DFT results

Formula & Space group & Theory & Result \\
\hline
Ho2Se3 & Fddd & r2SCAN+rVV10 & m*$_{DOS}$ (electrons) 0.85 mₑ; N$_{c}$ at 300 K 2e+19 per cm³; energy separation to the next conduction band 0.00 eV; m$_{h}$ 0.80 mₑ; hole DOS effective mass 1.3 mₑ; 300 K effective density of valence-band states N$_{V}$ 3.6e+19 per cm³ \\
Ag4PbCl6 & Cm & r2SCAN+rVV10 & m*$_{DOS}$ (electrons) 0.44 mₑ; N$_{c}$ at 300 K 7.3e+18 per cm³; energy separation to the next conduction band 0.96 eV; m$_{h}$ 2.6 mₑ; hole DOS effective mass 7.1 mₑ; 300 K effective density of valence-band states N$_{V}$ 4.7e+20 per cm³ \\
C$_{20}$H$_{14}$CuN$_{10}$O$_{14}$S$_{4}$ & P$\bar{1}$ & r2SCAN+rVV10 & m*$_{DOS}$ (electrons) 6.7 mₑ; N$_{c}$ at 300 K 4.4e+20 per cm³; energy of the next same-spin conduction band above the lowest conduction band 0.11 eV; absolute energy difference between the majority- and minority-spin conduction band edges 0.16 eV; m$_{h}$ 9.6 mₑ; hole DOS effective mass 8.0 mₑ \\
MnVP$_{4}$O$_{14}$ & P1 & r2SCAN+U & m*$_{DOS}$ (electrons) 5.4 mₑ; N$_{c}$ at 300 K 3.1e+20 per cm³; energy of the next same-spin conduction band above the lowest conduction band 0.08 eV; absolute energy difference between the majority- and minority-spin conduction band edges 0.07 eV; m$_{h}$ 10 mₑ; hole DOS effective mass 7.8 mₑ \\